LiMn2AsO6 (space group R3) (element: Li) was studied in r2SCAN, where its energy above rivals once emptied of Li equals 78 meV per atom.